DFT results

- gas-phase dissociation Ge(dmamp)2⁺ → Ge(dmamp) + dmamp⁺ (rearranged), dmamp: 1-dimethylamino-2-methyl-2-propoxo: ωB97M-V//ωB97X-D3(BJ) (remark: not checked against measurements) fragmentation energy at 0 K 2.45 eV
- bare (110) face of NiAl, Si atom (in CH3Cl2Si; bonded to C and 2 Cl, and to Ni of the surface) of reacted SiMeCl3 (split into CH3Cl2Si (on Ni) and Cl (on Al and Ni)), coverage = 1.08/nm2: RPBE ΔSCF on r2SCAN+rVV10 geometries (remark: not checked against measurements; other products may be lower) core-level Si 2p3/2 binding-energy shift (relative to Si bonded to C and 3 Cl in gaseous SiMeCl3, after adding the adsorbate-free surface's work function) -3.28 eV
- AuS(g) + e⁻ → Au⁻(g) + S(g): PBE0-D3(BJ)//ωB97X-D3(BJ) (remark: not checked against measurements; includes a large, rough spin-orbit shift) thermodynamic threshold energy at 0 K 0.70 eV
- a-In–Ga–Zn–O with cation ratio In:Ga:Zn = 2:1:2, O atom (bonded to 1 In, 2 Ga and 1 Zn at 1.84 to 2.32 Å), quenched sample no. 2, free of defects: r2SCAN meta-GGA (remark: such values missed their lab check; a learned potential made the glass) oxygen-17 quadrupolar coupling C_Q 2.41 MHz, asymmetry parameter η of the electric field gradient tensor 0.76
- reaction AlH(CH3)2* + TaCl5* → AlH(CH3)2Cl* + TaCl4* on the Al-terminated Al3Ta(110) surface: optB88-vdW//rev-vdW-DF2 (remark: this method puts whole depositions too far uphill; the program warned about an electronic state) reaction energy for separately adsorbed reactants and products -0.91 eV
- tetragonal P42/nmc ZrO2 with Ba substituting 6.25% of the cation sites and charge-compensating vacancies on 3.12% of the O sites, epitaxially strained to the (111) plane of the polar phase at +2% biaxial strain, in its own lowest-energy orientation, single Zr30Ba2O62 SQS: r2SCAN meta-GGA (remark: not checked against measurements; the tetragonal cell is distorted, and is tetragonal only on average) mean optical dielectric constant 4.96
- a-In–Ga–Zn–O with cation ratio In:Ga:Zn = 4:2:3, In atom (bonded to 4 O; to 5 O without the defect; 2.73 Å from the defect) at an O vacancy holding one H (charge +1; as H on metal; the missing O was bonded to 3 In and 1 Zn; nearest metals In at 2.1 Å, In at 2.3 Å, Zn at 2.4 Å, In at 2.7 Å and Zn at 3.1 Å): r2SCAN meta-GGA (remark: not checked against measurements; a learned potential made the glass; without the cell's charged background, about 0.2 eV higher per unit of positive charge; with the core hole its sign may differ) In 1s XPS binding energy shift (initial-state approximation) referenced to the mean of all In sites in the defect-free film 0.40 eV, In 1s BE shift (initial state only, same atom, defective minus pristine) 0.20 eV
- polar orthorhombic (Pca21) Hf0.5Zr0.5O2 with Y on 12.5% of the cation sites and Ta on 12.5% of the cation sites, stress-free, one quasi-random Hf12Zr12Y4Ta4O64 cell: DFT-LDA (remark: not checked against measurements) mean optical dielectric constant 5.34